DFT results

Formula; Case; Method; Remark; Height of the mobile cation above the layer's middle [Å]
single-layer CuBiP2Se6 with the CuInP2S6 structure; P↑, relaxed from a polar initial configuration; r2SCAN+rVV10; "this method missed its lab check; another form is lower than the polar one"; 1.276
a CuInP2S6-type monolayer of CuAlP2Se6; relaxed from a polar start, dipole pointing up; LDA; "the same calculation in r2SCAN+rVV10 missed its lab check; another form is lower than the polar one"; 1.062